{"compound": "Nb2WTiO8", "space_group": "Cmmm", "system": "(100) slab, slab thickness = 3.4 Å", "method": "HSEsol", "remark": "doubtful: it includes the strain energy of another functional's geometry", "surface energy [J/m^2]": 1.46}
{"compound": "ZnAlAsSe", "space_group": "R3m", "system": "(11-20) slab, slab thickness = 6.0 Å", "method": "HSE12s", "remark": "doubtful: it includes the strain energy of another functional's geometry", "surface energy [J/m^2]": 0.66}
{"compound": "KYO2", "space_group": "P63/mmc", "system": "(11-20) slab, slab thickness = 3.4 Å", "method": "r2SCAN+D3(BJ)", "surface energy [J/m^2]": 1.10}
{"compound": "Sr2UCu2S5", "space_group": "C2/m", "system": "(010) slab, slab thickness = 3.9 Å", "method": "PBEsol+U", "remark": "doubtful: it includes the strain energy of another functional's geometry", "surface energy [J/m^2]": 0.66}